First-principles data

Cu [Fm-3m, No. 225], uniaxial tension along [100] superimposed on a constant hydrostatic pressure of 4 GPa, other stress components relaxed, stress and strain relative to the hydrostatic state by r²SCAN → minimum phonon frequency over q-points commensurate with a small supercell at a tensile strain of 7.5% (excluding acoustic modes at Γ, imaginary given as negative) 2.64 THz
C1 Si1 [P63mc, No. 186], 4H, tensile loading ∥ [10-10], uniaxial stress state by r²SCAN → minimum phonon frequency over q-points commensurate with a small supercell at a tensile strain of 15% (excluding acoustic modes at Γ, imaginary given as negative) 5.68 THz
W [Im-3m, No. 229], under (110)[1-11] shear, all other stress components relaxed by r²SCAN → frequency of the softest non-translational phonon mode in a small supercell under 17.5% shear strain (negative values denote imaginary modes) 2.51 THz
Si2 Ti1 [Fddd, No. 70], C54-type structure, setting with b < a < c, sheared along [0-11] on the (011) plane, remaining stresses relaxed to zero by r²SCAN → frequency of the softest non-translational phonon mode in a small supercell under 21% shear strain (negative values denote imaginary modes) 1.27 THz